Simulation summary

Calculations on Al3Ga2P4As (Imm2) (+1.2% biaxial strain parallel to (010)) with SevenNet-0 (machine-learned potential) yield a mean atomic volume of 22 Å^3/atom.
With r2SCAN+D3(BJ), we obtain for TaSnSSe3 (P3m1) a near-Fermi-level density of states (DOS, window half-width ≈ 0.2 eV) of 0.517 states/eV per atom.
Calculations on GaBrI2 (P-1) (pressure: 2 GPa) with rVV10 (remark: without LO-TO splitting) yield a highest phonon wavenumber at q = 0 (without LO–TO splitting) of 274 1/cm.
With r2SCAN, we obtain for Al2Ga3InSb6 (Pmm2) a mean atomic volume of 30 Å^3/atom.
Calculations on InAg2Ca (I4/mmm) with optB88-vdW yield a near-Fermi-level density of states (DOS, window half-width ≈ 0.4 eV) of 0.426 states/eV per atom.
Calculations on In4N3Sb (Pmm2) with PBEsol yield a lowest q = 0 optical phonon frequency ν_opt (minus sign if imaginary) of 51.99 1/cm.
With rSCAN, we obtain for RuRh5 (P4/mmm) a formation enthalpy of 0.0 eV/atom.
Calculations on CsBH4 (F-43m) with SCAN0 yield a mean atomic volume of 16 Å^3/atom.
Calculations on Mg4ZnS2Se3 (Imm2) (-1.5% biaxial strain in the (001) plane) with r2SCAN yield a calculated minimum direct energy gap of 3.194 eV.
With r2SCAN+SOC, we obtain for Ca2AgSi (Fm-3m) a formation enthalpy of -0.4 eV/atom.
Calculations on BeCd3Se4 (P-43m) with MN15-L yield a calculated E_gap of 1.8 eV.
With optB88-vdW, we obtain for chalcopyrite CdGeP2 (I-42d) (remark: without LO-TO splitting) a highest phonon wavenumber at q = 0 (without LO–TO splitting) of 353 1/cm.